Computed values

Q: What does r²SCAN with HSE06 band edges give for an O vacancy in double perovskite Ca2ScSbO6 (site 4e at 0.36 0.21 0.05) (remark: further charges may be stable)?
A: The E_ZPL (electron capture, initial charge +1) is 2.93 eV, the reorganization energy for electron capture by the q = +1 defect is 1.29 eV, the average phonon energy for electron capture in charge state +1 is 59 meV, the lower bound to the Huang-Rhys S factor for electron capture at a centre in charge state +1 is 21.8, the classical barrier for electron capture by multiphonon emission at a center of charge +1 is 0.52 eV and the PL band maximum ħω_max for radiative capture of a CBM electron in charge state +1 is 1.64 eV.

Q: What does r²SCAN+rVV10 give for the (3 1 0) surface plane of PdSe2O5 (C2/c) (outermost layer Se (out of SeO2), subsurface 2 O, O, 2 O (out of SeO2) and Pd2Se2, from the bulk band edges)?
A: The EA is 4.16 eV.

Task: estimate the DFT-r2SCAN result for the (0001) surface of Zr4O (R-3) (ending in 3 Zr over O, 3 Zr and O).
Answer: outward shift δz of outer Zr atoms with respect to mid-slab -0.08 angstrom

Task: estimate the DFT-HSE06 result for a H interstitial defect in InSiP3 (Pnma).
Answer: transition level (-1/+1) above E_v 0.35 eV and transition level (-1/+1) below E_c 0.15 eV

Q: What does DFT-r2SCAN give for the (1 1 0) surface plane of stannite CuZn2InS4 (outermost layer CuInS2, subsurface S, from the bulk band edges)?
A: The EA is 4.16 eV.

Task: estimate the r²SCAN with HSE06 band edges result for a Eu substitutional on Zr in ordered Zr0.75Ti0.25O2 (I-42m) (site 2a at 0 0 0, in the growth that favours it most).
Answer: defect formation enthalpy with the Fermi energy at midgap 0.06 eV

Q: What does r²SCAN+rVV10 with HSE06 band edges give for a N substitutional on Se in Mg2Ga2SeS4 (P-3m1) (in the growth that favours it most) (remark: further charges may be stable)?
A: The defect formation enthalpy with the Fermi energy at midgap is 2.74 eV.

Task: estimate the r²SCAN with HSE06 band edges result for interstitial O in β-Zn2P2O7 (C2/m) (remark: further charges may be stable).
Answer: acceptor level (-1/0) above E_v 2.28 eV, acceptor level (-1/0) below E_c 3.66 eV, double acceptor level (-2/-1) above E_v 2.30 eV and double acceptor level (-2/-1) below E_c 3.64 eV